First-principles data

Formula, Symmetry, Case, Method, Remark, Surface formation energy [J/m2]
(10-10) Ba2Sr3Si7 surface, P-62m, -, r²SCAN, -, 0.77
(01-12) Mn4TiTc3O12 surface, R3c, -, r2SCAN+U, may be polar, 1.50
CoRhAs, Pnma, (100) surface, r²SCAN, perhaps lowered by a distortion, 1.09
(110) full-Heusler Fe2TaAl surface, -, spin polarization neglected, r²SCAN, -, 3.23
(110) Mg3MnCoNi surface, F-43m, -, r²SCAN, -, 1.42
(-111) Be4Ni3Al5O16 surface, P1, -, r²SCAN, may be polar, 1.72
(0001) MoSeS surface, P-3m1, -, r2SCAN+rVV10, -, 0.18
(201) NaGaH4 surface, Cmcm, -, r²SCAN, -, 0.16
HfVPd6, Fm-3m, (100) surface, r²SCAN, -, 1.97
(02-21) HfTiFe3Ga surface, R3m, -, r²SCAN, -, 2.41
(110) Ag2NbSbO6 surface, C2/m, -, r²SCAN, -, 0.74
Co2RhGa4, I4/mmm, (110) surface, r²SCAN, -, 1.21
TiP2S6, Fdd2, (010) surface, r²SCAN, -, 0.17
LiZn2InTe4, I-42m, (110) surface, r²SCAN, -, 0.32
(101) Cu2HgSiTe2S2 surface, C2, -, r²SCAN, -, 0.34
(021) As4Te4 surface, P2_1/c, -, r2SCAN+rVV10, -, 0.25
(001) Tl3In2O5(OH)5 surface, Pmn2_1, -, r2SCAN+rVV10, may be polar, 1.05
Na3FeAs2, Ibam, (141) surface, r²SCAN, -, 0.51
(012) BiSb surface, Pmma, -, r2SCAN+D4, -, 0.40
(001) Mn2FeSe3 surface, P4/nmm, -, r²SCAN, -, 0.11
(101) perovskite CaTcO3 surface, -, -, r²SCAN, may be polar, 1.51
(0001) SrCaNd2Co4 surface, P3m1, another termination, r²SCAN, -, 0.48
(001) Ti6CrFe5N2 surface, P4mm, -, r²SCAN, -, 1.81
Ti2VMn, Fm-3m, (110) surface, r²SCAN, -, 1.99